DFT results

| Crystal | Space group | expt. | Theory | Bulk modulus [GPa] |
|---|---|---|---|---|
| C10H8F3LiN4O | No. 2 | - | r²SCAN+rVV10 | 15 |
| TiO2 | Pbcn | TiO2 (rutile, P42/mnm): bulk modulus = 213.6 GPa (single crystal, 298 K, isothermal, ultrasonic) | DFT-r2SCAN | 209 |
| Sc2FeCo2 | No. 71 | - | DFT-r2SCAN | 115 |
| Ag2SnTe2 | No. 6 | - | r²SCAN+rVV10 | 32 |